a Si vacancy near the interface of SiO2 on Si(111), 1.5 Å into the Si from interface 2, at a site bonded to 4 Si; hybrid DFT (HSE06) (remark: one site in one model); total spin magnetisation in charge state 0: 0.00 μB; R_min(Si-Si) across the vacancy (charge 0): 2.34 Å
ordered In0.25Al0.75P (space group P-43m), substitutional niobium on the aluminum site, an ordered alloy, in the growth that favours it most, with chemical potentials relative to the elements of -1.45 eV for Nb and -0.74 eV for Al; r²SCAN with HSE06 band edges (remark: not checked against measurements); E_f(q = +2, EF = E_VBM): 1.12 eV; E_f(q = +1, EF = E_VBM): 1.54 eV; E_f(q = 0, EF = E_VBM): 2.65 eV; E_f(q = -1, EF = E_VBM): 5.03 eV; energy of defect formation with the Fermi level at the gap centre: 2.65 eV
bare (101) surface of anatase TiO2, Ga atom (bonded to 3 C, and to O of the surface) of intact adsorbed GaEt3, coverage 0.86 per nm²; r²SCAN ΔSCF on r²SCAN+rVV10 geometries (remark: its lab check passed, but had no case like this; its calibration, in a metal, may not carry over); Ga 2p3/2 core-level binding energy (CLBE, from the surface's pre-adsorption vacuum level, aligned to one measured peak): 1121.26 eV
zircon-type HfSiO4, substitutional vanadium on the hafnium site, charge +1; DFT (r2SCAN) (remark: such values missed their lab check, which had only other elements; the frozen core may make Hf's shifts 10 to 20% too large); Hf 4f ΔBE (initial state, defective minus perfect crystal, 2-atom average at 3.6 Å from the defect center): 0.27 eV
α-cristobalite SiO2(101) surface with 4.9 single silanol groups per nm², band of the torsion of OH bonded to Si (one mode per cell) at the reacting site before the step Hf-O-H* + AlMe3 → Hf-O-AlMe2* + CH4 (earlier: HfCl4 binds at O-H and loses Cl as HCl, then H2O replaces the grafted group's Cl with OH, releasing HCl (three times)), 1.6 nm² cell; r²SCAN+rVV10 (remark: not checked against measurements); infrared intensity I⊥ (per cell, field perpendicular to the surface plane): 19 km/mol
amorphous indium gallium zinc oxide with an atomic ratio of In:Ga:Zn = 1:3:6, 12 O atoms (those within 4 Å of the defect) at an O vacancy holding one H (charge -1; as H on metal; the missing O was bonded to 1 Ga and 3 Zn; nearest metals Zn at 1.9 Å, Zn at 2.0 Å, Ga at 2.1 Å, Zn at 2.7 Å and Ga at 2.8 Å); DFT (r2SCAN) (remark: not checked against measurements; a learned potential made the glass; metals trap two of the electrons, and in HSE06 such forms are almost never as stable as charge +1; without the cell's charged background, about 0.2 eV higher per unit of positive charge); average O 1s XPS binding-energy shift (initial-state approximation, referenced to the same atoms without the defect): -0.07 eV
Sb2 Te3, primary Te recoil, tetradymite structure, bonded to 3 Sb, 140-atom cell at 0 K, at r2SCAN+rVV10's lattice, kicked along [0.09 0.91 -1 0.08], 16° from pointing at a bonded neighbour, on a line that passes 0.8 Å from the Sb atom 2.9 Å ahead, one trajectory after a recoil of 17.2 eV; HSE06 on r²SCAN geometries (remark: not checked against measurements); total formation energy of the relaxed residual defects: 0.98 eV
ordered Ga0.75Al0.25P (space group P-43m), substitutional gadolinium on the gallium site, an ordered alloy; r²SCAN with HSE06 band edges; only stable charge state q: 0.00 e
individual Ti adatom on Rh(111) at +3% (tensile) in-plane biaxial strain; transition-state theory on r²SCAN+rVV10 with PBEsol's prefactor (remark: not checked against measurements; the slab's magnetism may be an artefact); hopping rate per path in the easiest direction at 25 °C: 1.4e+07 s⁻¹; hopping rate per path in the easiest direction at 100 °C: 1.7e+08 s⁻¹; hopping rate per path in the easiest direction at 250 °C: 2.8e+09 s⁻¹; hopping rate per path in the easiest direction at 400 °C: 1.3e+10 s⁻¹
amorphous HfO2 with 6.7 F per nm², surface Hf atom (bonded to 5 O and F, and to Cl of the adsorbate; 3.4 Å below the adsorbate-free surface's top heavy atom) beside intact adsorbed SiMe3Cl, coverage 0.84 per nm²; r²SCAN+rVV10 (remark: one small patch, and a learned potential made the glass; the surface is metastable, as it has a lower form); d_min(Hf–O): 1.96 Å; longest Hf–O bond length: 2.53 Å; Hf-F bond distance: 2.10 Å; Hf–Cl bond length to the adsorbate: 2.87 Å
corundum (Al2O3), interstitial tungsten, net spin 2 μB at charge +2 and 1 μB at charge +1; hybrid DFT (HSE06); generalized coordinate change ΔQ, charge states +2/+1: 1.02 amu^½ Å; maximum atomic displacement between charge states +2 and +1: 0.07 Å
(0001) LaF3, ligand transfer F* + AlH(CH3)2 → H* + AlF(CH3)2, which hands H to a top La atom (originally bonded to 9 F), 1.33 nm² cell; transition-state theory on rev-vdW-DF2//r²SCAN+rVV10 (remark: r2SCAN+rVV10 missed its lab check on barriers; a higher saddle may lie on the way; a lower path may exist; other bonds change too; the barrier may be largely the molecule's release from another site; the products lie above the transition state; the saddle may be that of another motion); log10 of the rate per empty site in s⁻¹ for gas-phase reactant at 1 Torr crossing the barrier at 350 °C: 3.1; log10 of the rate constant (s⁻¹) from the adsorbed state at 150 °C: 0.5; log10 of the rate constant (s⁻¹) from the adsorbed state at 250 °C: 2.6; log10 of the rate constant (s⁻¹) from the adsorbed state at 350 °C: 4.0
C1 Mo2 (space group Pbcn), interstitial gold; optB86b-vdW on r²SCAN geometries (remark: not checked against measurements); E_sol(Au) vs. bulk Au: 6.67 eV
ordered Hf0.5Zr0.5O2 (space group Pc), defect pair of substitutional lanthanum on the hafnium site and substitutional fluorine on the oxygen site, polar orthorhombic phase, Hf and Zr in alternate (001) planes, charge -2, on the O site with 2 Zr at 2.04 to 2.16 Å and 1 Hf at 2.13 Å; DFT (r2SCAN); Bader charge of one O atom 2.2 Å from the defect center: -1.33 e; Bader charge of one O atom 2.3 Å from the defect center: -1.37 e; Bader charge of one O atom 2.4 Å from the defect center: -1.32 e; Bader charge of one O atom 2.6 Å from the defect center: -1.32 e; Bader charge of one Zr atom 2.7 Å from the defect center: 2.65 e; Bader charge of one O atom 2.8 Å from the defect center: -1.30 e
bare Cu(111), one impact of a neutral 50 eV Ar atom, incident along the normal, on a line that passes 0.71 Å from Cu at the top and 1.90 Å from Cu at the top, slab at 0 K, depths below the host's highest atom, negative above it; r²SCAN molecular dynamics (remark: one trajectory, not a mean); ΔE_pot at 495.5 fs: 10.86 eV
ordered Ga0.5Al0.5Sb (space group P-4m2), substitutional rhodium on the aluminum site, an ordered alloy; DD-RSH-CAM (remark: a lower state may be missing); E_ZPL (electron capture, initial charge +1): 0.91 eV
Al2O3 film on the As-terminated In0.5Ga0.5As(001) substrate, As atom (bonded to 1 Ga at 2.48 Å, 1 As at 2.48 Å and 1 In at 2.63 Å; 1.4 Å from the defect's centre; 1.0 Å into the In0.5Ga0.5As from the interface) at an As dangling bond (backed by one As, one Ga and one In) with added F (charge -2; at the interface) in a stack; PBEsol ΔSCF on HSE06 geometries (remark: atoms' shifts narrowly missed their lab check; one small model of the interface; the alloy is an ordered stand-in; the passivant doesn't stay bonded at the defect; the defect has rebonded away from its first site); As 3d binding energy shift with respect to the same atom without the defect: -1.23 eV; As 3d ΔBE, initial-state part (with defect minus without, same atom): -1.01 eV; final-state component of the As 3d CLS vs. the same atom in the defect-free cell: -0.22 eV
GaN(0001) with three NH2 and one NH3 per four top-layer Ga atoms, one on each, etch step *Ga + *NH2 + HCl(g) + H2O(g) → *Ga-Cl + H2O(g) + NH3(g) (HCl turning NH2 into NH3, with H2O as the proton's relay), 1.05 nm² cell; r²SCAN+rVV10 (remark: the polar slab has an unscreened field); ZPE correction to the co-adsorption energy of the two molecules in the pre-reaction state: 0.14 eV; ΔZPE of reaction (separated reactants → separated products): 0.08 eV
beta-SiC, defect pair of a silicon monovacancy and substitutional phosphorus on the silicon site, 3C polytype, charge 0, spin 3/2, about Cs symmetry; DD-PBE0 on HSE06 geometries (remark: such values missed their lab check; not corrected for spin contamination; values under 150 MHz may be the supercell's); spin-spin contribution to the zero-field splitting D: 510 MHz; magnitude of the transverse zero-field splitting from dipolar spin-spin coupling alone: 7 MHz
wurtzite GaN with 12.5% Zn and 12.5% Ge on the cation sublattice, stress-free, one quasi-random Ga36Zn6Ge6N48 cell, single domain; DFT (PBEsol) (remark: the same calculation in r2SCAN+rVV10 missed its lab check); piezoelectric charge coefficient (d33): 2.7 pm/V; piezoelectric charge coefficient (d31): -1.5 pm/V; piezoelectric charge coefficient (d15): -3.3 pm/V; d33,f (clamped film, along c): 1.91 pm/V
hexagonal La2O3, defect pair of an oxygen monovacancy and substitutional zirconium on the lanthanum site, in its lowest form at each charge; hybrid DFT (HSE06) (remark: not checked against measurements); E_f(strained) − E_f(unstrained) for q = +3 at EF = E_VBM, hydrostatic ΔV/V0 = -1.5%: -28 meV; E_f(strained) − E_f(unstrained) for q = +3 at EF = E_VBM, hydrostatic ΔV/V0 = +1.5%: 6 meV; formation enthalpy change of the defect in charge state +3 with -2% equibiaxial strain in the (001) plane, Fermi energy at the valence-band edge: -198 meV; formation enthalpy change of the defect in charge state +3 with +2% equibiaxial strain in the (001) plane, Fermi energy at the valence-band edge: 367 meV; change in defect formation energy at -1% strain under uniaxial stress along [100] for charge state +3, most favorable orientation, Fermi level at the VBM: 64 meV; change in defect formation energy at +1% strain under uniaxial stress along [100] for charge state +3, most favorable orientation, Fermi level at the VBM: 53 meV
Ni(tmeda)Cl2/Al(C2H5)3 thermal ALD of NiAl on Al-terminated NiAl(100), doses: 10 Pa for 2 s then 100 Pa for 10 s, with 5 s purges, tmeda: tetramethylethylenediamine; a mean-field microkinetic model on RPBE//rev-vdW-DF2 (worse than guessing on published processes) (remark: this model missed its lab check; growth from the precursor alone may be false; the precursor already loosens a ligand as it lands; the model has no sink for the precursor's carbon, so any that stays limits growth; the precursor may be bound too weakly, as this method favours another spin; growth, with solid C favoured; the amount may depend on the film's assumed reach; the co-reactant alone keeps depositing its own metal); net growth per cycle (GPC) of Al at 300 °C: 22 atoms/nm²; net growth per cycle (GPC) of Ni at 300 °C: 17 atoms/nm²
CHCHCC(O)CH2CH2CC* + O* → CCHCC(O)CH2CH2CC* + OH* step on the (100) surface of Ir; harmonic transition-state theory on r²SCAN+rVV10//rev-vdW-DF2 (remark: the same calculation in rev-vdW-DF2 missed its lab check on barriers); log10 of the site-normalized forward rate constant in s⁻¹ at unit coverages, 200 °C: 3.3; log10 of the site-normalized forward rate constant in s⁻¹ at unit coverages, 300 °C: 5.0; log10 of the site-normalized forward rate constant in s⁻¹ at unit coverages, 400 °C: 6.2; 300 °C reverse rate constant per site at unit coverages, log10(k/s⁻¹): 8.4
TaN(001)/a-HfO2/TaN(001) stack with 4.8 extra O atoms per nm², N atom (bonded to 5 Ta at 2.10 to 2.23 Å; 3.1 Å from the defect's centre; in the electrode's outer plane) at Si on Hf's site (3.0 Å into the amorphous HfO2 from the electrode's outer plane) in a stack; DFT (r2SCAN) (remark: one small model of the interface; the stack has a lower, rebuilt form; includes a wider rearrangement of the stack); ground-state Bader charge of N: -1.77 e
antipolar orthorhombic (Pbca) HfO2 with Al on 6.25% of the cation sites and Nb on 6.25% of the cation sites, clamped to the polar phase's (001) plane at -2% biaxial strain, in its own lowest orientation, one quasi-random Hf28Al2Nb2O64 cell; DFT (r2SCAN) (remark: not checked against measurements); energy relative to the polar orthorhombic Pca2_1 film: -6.6 meV per formula unit
B atom on the Si site of a Si dangling bond backed by three C, near the interface of Al2O3 on 4H-SiC(0001), 0.9 Å into the 4H-SiC from interface 1, the Si face, (0001), of 4H-SiC against Al2O3; hybrid DFT (HSE06) (remark: one site in one model; shallow levels aren't counted); energetically favoured defect charge q throughout the energy gap of 4H-SiC: 0.00 e
CC(O)CC(CF3)O* on Al/Cu-terminated θ-CuAl2(101); rev-vdW-DF2; nearest surface Al distance from adsorbate C: 1.99 Å; nearest surface Al distance from adsorbate O: 1.82 Å; nearest surface Cu distance from adsorbate C: 2.05 Å; longest carbon-carbon bond length in the adsorbate: 1.53 Å; longest C-O bond length in the adsorbate: 1.33 Å; longest C-F bond length in the adsorbate: 1.36 Å
MgZnO2 in space group Pmc2₁ with 3.12% Al substitution on the Zn sublattice, 6.6×10²⁰ cm⁻³, ordered alloy, periodic array of neutral dopants, at the undoped r2SCAN lattice, no spin-orbit coupling; DFT (r2SCAN) (remark: not checked against measurements); doped-to-undoped band velocity ratio at the Fermi surface, corrected for supercell band folding: 1; spectral weight of the band crossing EF after unfolding: 99 %; Al contribution to the band at the Fermi level: 0.5 %; fraction of the band on the replaced host atom prior to doping, at the Fermi surface: 1.0 %
Zr_Mo + H adatom pair in a suspended 2H-MoSe2 monolayer; rev-vdW-DF2 (remark: the same atoms are lower as another defect; not checked against measurements); formation energy when neutral (from hcp Zr, H2 gas and bcc Mo): -0.16 eV
C-substituted AlSb (F-43m, 3.12% C occupancy on the Sb site, 5.4×10²⁰ cm⁻³), periodic array of neutral dopants, at the undoped r2SCAN+rVV10 lattice, no spin-orbit coupling; LAK on r²SCAN geometries (remark: not checked against measurements); CBM-referenced L-valley energy of the dopant-free host: 0.216 eV; CBM-referenced Gamma-valley energy of the dopant-free host: 0.705 eV
the aqueous cleavage of the Si-O bond of Si(OH)3-OH by water (helped by H2PO4⁻), 3 further explicit waters, etchant at 1 mol/L, associative path; PBE0-D3(BJ)/SMD//B3LYP-D4 (remark: this method missed its lab check); ΔG of the reactant complex vs. separated reactants (25 °C): -5.8 kJ/mol; Gibbs energy change from the separated reactants to the first intermediate (adduct) at 25 °C: 54.0 kJ/mol; ΔG(separated reactants → TS2) at 25 °C (H transfer): 54.3 kJ/mol; Gibbs free energy change from the separated reactants to the second intermediate, an adduct, at 25 °C: 46.2 kJ/mol; G_rel of the 3rd TS (Si-O bond-breaking step, T = 25 °C, zero at isolated reactants): 56.9 kJ/mol; Gibbs free energy of the product complex relative to the separated reactants at 25 °C: 3.7 kJ/mol
VN (space group P-6m2), Ge migration by the vacancy mechanism, on N's site, paired with a vacancy of N; PBEsol on r²SCAN geometries (remark: not checked against measurements; a structure wasn't relaxed in its final electronic state; activation energies built on it missed their lab check); migration barrier within the (001) plane: 3.62 eV; upper bound on the 3D migration barrier: 4.79 eV; energy of the highest solute–vacancy exchange transition state above the lowest-energy solute–vacancy pair: 2.35 eV